Simulation summary

| crystal | symmetry | system | theory | remark | energy of substitution [eV] |
|---|---|---|---|---|---|
| scrutinyite (lead dioxide) | - | S dopant on an O site (S_O), 1 out of 16 | DFT (r2SCAN) | - | 2.5 |
| NiV2Se6 | No. 12 | As dopant on a Se site (As_Se) (site 2 of 3), 1 out of 18 | PET-MAD-S 1.6 (machine-learned potential) | doubtful: it includes the strain energy of another functional's geometry | 1.0 |
| TlSbSe2 | No. 1 | S dopant on a Se site (S_Se) (site 2 of 4), 1 out of 24 | DFT (r2SCAN) | - | 0.0 |
| GeS2 | Pc | B substituting for Ge (site 5 of 6), 1 in 12 | hybrid DFT (HSE06) | doubtful: it includes the strain energy of another functional's geometry | 1.3 |
| CaMg8Pd4 | C2/m | Ag substituting for Pd, 1 in 8 | hybrid DFT (HSE06) | doubtful: it includes the strain energy of another functional's geometry | 1.3 |
| SnGe6 | Imm2 | Al substituting for Ge (site 2 of 7), 1 in 24 | hybrid DFT (HSE06) | doubtful: it includes the strain energy of another functional's geometry | 0.3 |
| Pt3TeSe5 | - | Bi dopant on a Te site (Bi_Te) in a sheet, 1 out of 4 | DFT (PBEsol) | - | 1.0 |
| PtSbSe | No. 198 | Bi dopant on a Sb site (Bi_Sb), 1 out of 16 | DFT (PBEsol) | - | 0.3 |